reaction Ru(EtCp)2* → Ru(EtCp)* + (EtCp)* on Ru(10-15) by optB88-vdW//rev-vdW-DF2 (remark: the same calculation in rev-vdW-DF2 missed its lab check) => activation barrier from the adsorbed reactant 0.00 eV, energy of the transition state relative to the gas-phase reactant -2.86 eV
the reaction SiCl2N(CH3)2* → SiClN(CH3)2* + Cl* on Si-terminated MnP-type RhSi(011) (axes b < a < c) by optB88-vdW//rev-vdW-DF2 (remark: the same calculation in rev-vdW-DF2 missed its lab check) => activation barrier from the adsorbed reactant 0.25 eV
bond-breaking step that turns adsorbed CH2CHCH into adsorbed CHCHCH plus hydrogen adatom on Co/Si-terminated CoSi2(110) by optB88-vdW//rev-vdW-DF2 (remark: the same calculation in rev-vdW-DF2 missed its lab check) => activation barrier from the adsorbed reactant 0.97 eV
the reaction Ti(NH2)Br3* → Ti(NH)Br3* + H* on N/Ti-terminated TiN(100) by optB88-vdW//rev-vdW-DF2 (remark: the same calculation in rev-vdW-DF2 missed its lab check) => activation barrier from the adsorbed reactant 1.40 eV